At the HSE06 (relaxed in HSE06) level, an O vacancy in amorphous InGaZnO4 of low density (4.75 g/cm³) (168-atom sample no. 7, Fermi level at the conduction band minimum, against ½O2) (remark: a learned potential made the glass; not checked against measurements) shows a ΔE_f(min) + ΔE_m(long-range) for charge state +2 of 4.38 eV.
At the r²SCAN+rVV10 level, the band of the O-H stretch of OH bonded to Si (3 modes per cell) on (101) face of α-cristobalite SiO₂ bearing 2.4 –OSi(CH3)3 and 2.4 –OH groups per square nanometer (simulation cell of 1.6 nm²) (remark: not checked against measurements; one of several forms of this termination) shows an IR intensity per cell with the field normal to the surface of 18 km/mol.